Simulation summary

At the r2SCAN level, an In atom (neighbours O at 2.05, 2.08, 2.12, 2.13 and 2.45 Å; nearest metal Ga at 3.03 Å; 4.11 Å from the defect) at an O vacancy (charge +1; the missing O was bonded to 1 In and 3 Zn; nearest metals Zn at 2.0 Å, In at 2.1 Å, Zn at 2.2 Å, Zn at 2.5 Å and Zn at 3.4 Å) in InGaZnO$_4$ (amorphous) (remark: a learned potential made the glass; it may ionize in a larger cell; this form is never the stable one in HSE06) shows a s-channel spin population in the atom's projector augmented-wave sphere of 0.004 electrons, a spin-up minus spin-down p occupancy of the atom's PAW sphere of 0.001 electrons and a d component of the site-projected spin magnetisation (PAW sphere) of 0.000 electrons.
According to r2SCAN, an In atom (neighbours O at 2.09, 2.14, 2.17, 2.19 and 2.21 Å; nearest metal Ga at 3.12 Å; 2.58 Å from the defect) at an O vacancy (charge +1; the missing O was bonded to 1 In and 2 Ga; nearest metals Ga at 1.9 Å, In at 2.6 Å, Ga at 2.8 Å, In at 3.2 Å and Ga at 3.5 Å) in amorphous In-Ga-Zn oxide (In:Ga:Zn = 2:3:1) (remark: a learned potential made the glass; it may ionize in a larger cell; this form is never the stable one in HSE06) has a s-channel spin population in the atom's projector augmented-wave sphere of 0.011 electrons, a spin-up minus spin-down p occupancy of the atom's PAW sphere of 0.007 electrons and a d component of the site-projected spin magnetisation (PAW sphere) of 0.003 electrons.
According to HSE06 on r²SCAN geometries, an In atom (neighbours O at 2.07, 2.09, 2.13, 2.21 and 2.39 Å; nearest metal In at 3.27 Å; 2.24 Å from the defect) at an O vacancy (charge +1; the missing O was bonded to 4 In; nearest metals In at 1.7 Å, In at 2.2 Å, In at 2.3 Å, In at 2.4 Å and Zn at 3.7 Å) in amorphous indium gallium zinc oxide with an atomic ratio of In:Ga:Zn = 5:1:6 (remark: a learned potential made the glass; it may ionize in a larger cell; this form is never the stable one in HSE06) has a s-channel spin population in the atom's projector augmented-wave sphere of 0.016 electrons, a spin-up minus spin-down p occupancy of the atom's PAW sphere of 0.004 electrons and a d component of the site-projected spin magnetisation (PAW sphere) of 0.002 electrons.
According to LAK on r²SCAN geometries, an In atom (neighbours O at 2.07, 2.07, 2.09, 2.21 and 2.41 Å; nearest metal Zn at 2.89 Å; 4.46 Å from the defect) at an O vacancy (charge +1; the missing O was bonded to 1 In and 3 Zn; nearest metals Zn at 1.6 Å, Zn at 1.9 Å, In at 2.5 Å, Zn at 3.2 Å and Zn at 3.5 Å) in amorphous indium gallium zinc oxide with an atomic ratio of In:Ga:Zn = 2:1:2 (remark: a learned potential made the glass; this form is never the stable one in HSE06) has a s-channel spin population in the atom's projector augmented-wave sphere of 0.002 electrons, a spin-up minus spin-down p occupancy of the atom's PAW sphere of 0.001 electrons and a d component of the site-projected spin magnetisation (PAW sphere) of 0.000 electrons.